Simulation summary

Task: estimate the HSE03 result for a 2D sheet of SbS2 (remark: doubtful: the cell's symmetry or starting geometry may have kept it from a lower structure).
Answer: IP 5.15 eV

Task: estimate the r²SCAN result for InRbP (010) (C2/m) (8.3 Å thin film).
Answer: IP 2.72 eV

Task: estimate the PBEsol+U result for NiSbO2 (110) (C222_1) (8.8 Å thin film).
Answer: IP 4.28 eV

Q: What does BEEF-vdW give for ScNaGe2O6 (001) (C2/c) (8.0 Å thin film)?
A: The IP is 6.04 eV.

Task: estimate the rev-vdW-DF2 result for AuLiH2 (11-20) (R-3m) (7.8 Å thin film).
Answer: IP 5.08 eV

Task: estimate the r²SCAN result for a thin (001)-oriented layer of BiIrO4 (~7 Å thick, indexed on the ordered crystal's axes, outermost Bi replaced by As).
Answer: IP 6.07 eV

Task: estimate the HSEsol result for a (010) slab of NaO (sodium peroxide) (Immm) (12.1 Å thin film).
Answer: IP 4.78 eV

Q: What does MS-PBEl give for MgCs2Cl4 (001) (I4/mmm) (8.4 Å thin film)?
A: The IP is 5.65 eV.

Q: What does LDA+U give for Ti2HfGeO8 (010) (Immm) (9.7 Å thin film)?
A: The IP is 7.40 eV.

Q: What does BEEF-vdW give for ZnYSbO (100) (P4/nmm) (8.1 Å thin film)?
A: The IP is 3.27 eV.

Task: estimate the GGA-PBEsol result for the (110) surface of BiSO3F (P21/m) (7.6 Å film).
Answer: IP 6.28 eV

Task: estimate the GGA-PBEsol result for AlGa4As5 (010) (Cm) (6.0 Å thin film).
Answer: IP 5.10 eV

Task: estimate the HSE result for a (11-20) slab of AgCl (silver(I) chloride) (R3m) (6.3 Å thin film).
Answer: IP 7.37 eV
As measured, AgCl (Fm-3m) has an ionisation energy of 6 eV (photoemission threshold).

Task: estimate the r2SCAN+D3(BJ) result for GaIn4P4As (100) (Imm2) (6.2 Å thin film).
Answer: IP 5.19 eV

Task: estimate the r²SCAN result for Cd2MgSTe2 (11-20) (P3m1) (8.8 Å thin film).
Answer: IP 5.92 eV

Task: estimate the r2SCAN+SOC result for the (100) surface of AlB2P2As (C2) (15.4 Å film).
Answer: IP 5.04 eV

Task: estimate the sX-LDA result for InGaAs2 (110) (Pmc2_1) (3.6 Å thin film).
Answer: IP 5.70 eV

Q: What does PBEsol+D3(BJ) give for the (010) surface of imiterite (Ag2HgS2) (P21/c) (15.7 Å film)?
A: The IP is 5.30 eV.

Task: estimate the r2SCAN+D4 result for Zn2Hg2S3Te (11-20) (P3m1) (8.1 Å thin film).
Answer: IP 5.55 eV

Task: estimate the HSE result for NiCsI3 (10-10) (P6_3/mmc) (6.8 Å thin film) (remark: not the ground state).
Answer: IP 5.52 eV

Q: What does HSEsol give for double perovskite NiMnIn2O6 (010) (5.3 Å thin film)?
A: The IP is 7.19 eV.

Q: What does HSE give for a 2D sheet of CrSCl (chromium sulfide chloride) (P3m1) (3L) (remark: doubtful)?
A: The IP is 7.86 eV.

Q: What does HSE give for a 2D sheet of PbI2 (lead(II) iodide)?
A: The IP is 7.00 eV.

Task: estimate the r²SCAN result for the (100) surface of Cs4TeHI (I4mm) (14.1 Å film).
Answer: IP 2.75 eV